| Crystal | Symmetry | Case | Method | Remark | Result |
|---|---|---|---|---|---|
| SrFe2NAs | Cmcm, #63 | Ni replacing As (NiAs), 1-in-6 replacement | r2SCAN+rVV10 | doubtful: it includes the strain energy of another functional's geometry | ΔE_sub -2.21 eV |
| Pt3TeS4Se | R3, #146 | 2D sheet, 2L | rMS-RPBEl | doubtful | valence band maximum below the vacuum level 4.52 eV |
| VMoPt4 | Pmmm, #47 | - | r2SCAN-L | - | volume per atom 15.1 Å³/atom |
| BN | F-43m, #216 | Hg replacing B (HgB), 1-in-27 replacement | PBEsol | doubtful: the moment doesn't fit the electron count, so bands are partly filled on this k-mesh | M_tot per cell 0.540 μB; largest atomic spin magnetic moment 0.092 μB |
| ZrSnSe4 | P21/m, #11 | - | rVV10 | - | calculated minimum direct energy gap 0.515 eV |
| LaIrSbO | P4/nmm | (100) surface, 12.6 Å film | HSE06 | doubtful: it includes the strain energy of another functional's geometry | surface formation energy 1.01 J m-2 |
| Ba2CaUO6 | P21/c | (010) surface, 12.2 Å film | HSE06 | - | surface formation energy 1.04 J m-2 |
| Pt4NaNi11 | Ama2, #40 | far configuration | LDA | - | D(E) averaged from about 0.4 eV below to about 0.4 eV above EF 1.562 states/eV per atom; spin polarisation in the vicinity of the Fermi level -42.89 %; M_tot per cell 15.63 μB; largest atomic spin magnetic moment 0.747 μB |
| Y3AuZn2 | P-3m1, #164 | (11-20) face, 12.5 Å thick | r2SCAN+SOC | - | surface formation energy 1.13 J m-2 |
| Cs2NH5 | Cm, #8 | (010) face, 6.6 Å thick | HSE06 | - | extent of the slab's atomic coordinates along the surface normal 6.630 Å; shortest interatomic distance 1.014 Å |
| LaPdSn2 | Cmcm | (100) surface, 11.2 Å film | MACE-MPA-0 (machine-learned potential) | - | surface formation energy 0.85 J m-2 |
| Ag4TiTe4 | I-42m | - | r2SCAN | - | formation energy -0.33 eV atom⁻¹ |